Simulation summary

clean β-Si₃N₄(101̄0) slab, C atom (bonded to 2 O and C, and to Si of the surface) of intact adsorbed acetic acid, coverage 0.76 per nm²
functional: r2SCAN on r2SCAN+rVV10 geometries
remark: at best metastable, as a reacted form is lower; a bond of the surface opens
atoms-in-molecules (AIM) charge on C in the ground state: 0.32 e
Bader charge on core-ionised C, counting the hole's positive charge: -0.34 e
ΔN_Bader of the adsorbate (core-hole state minus ground state, overestimates charge transfer): 0.29